First-principles data

Al3 Ir4 Ti1 [No. 139]; r2SCAN; ratio of absorption cross-section to particle volume for a small sphere suspended in water at wavelengths of 400 to 700 nm 11 μm²/μm³; ratio of absorption cross-section to particle volume for a small sphere suspended in water at wavelengths of 700 to 1350 nm 4.5 μm²/μm³
B5 Cu1 Lu1 O10 [No. 72]; r2SCAN; spontaneous magnetization 0.071 T
Mo2 Ta2 W3 [No. 12]; r2SCAN; bulk resistivity times mean free path along the axis where the product is largest 9.97 ×10⁻¹⁶ Ω m²
Ca3 S2 Se1 [No. 164]; r²SCAN shifted to the HSE06 gap; direct absorption onset at α = 1 μm⁻¹ 3.93 eV; calculated blueshift of the absorption onset from the bandgap 0.82 eV; direct absorption onset at α = 10 μm⁻¹ 4.21 eV; direct optical absorption coefficient α at λ = 589 nm 0.00 per μm; theoretical maximum power conversion efficiency of a 0.5 μm thick solar cell from direct absorption 0.0 %